Simulation summary

Compound; Symmetry; Functional; Volume [Å³/atom]
HfNb2Mo3N6; P312; r²SCAN; 11
KTlS (potassium thallium sulfide); P3m1; MACE-MPA-0 (machine-learned potential); 33